Computed values

Boltzmann transport with scattering in proportion to the density of states (r2SCAN's bands fitted to HSE06's, with spin-orbit coupling) run on BiCuTe2 (space group P3m1), temperature: 600, bands: hse06 finished: undoped Seebeck coefficient at 600 K (scattering rate proportional to the DOS) = -29 μV K⁻¹
Boltzmann transport with scattering in proportion to the density of states (r2SCAN's bands fitted to HSE06's, with spin-orbit coupling) run on half-Heusler ScNiSb (space group F-43m), temperature: 600, bands: hse06 finished: undoped Seebeck coefficient at 600 K (scattering rate proportional to the DOS) = 253 μV K⁻¹
Boltzmann transport with scattering in proportion to the density of states (r2SCAN's bands fitted to HSE06's, with spin-orbit coupling) run on Ba4VN4 (space group P-1), temperature: 600, bands: hse06 finished: undoped Seebeck coefficient at 600 K (scattering rate proportional to the DOS) = -91 μV K⁻¹
Boltzmann transport with scattering in proportion to the density of states (r2SCAN's bands fitted to HSE06's, with spin-orbit coupling) run on Y2CSe (space group R-3m), temperature: 600, bands: hse06 finished: undoped Seebeck coefficient at 600 K (scattering rate proportional to the DOS) = 0.0 μV K⁻¹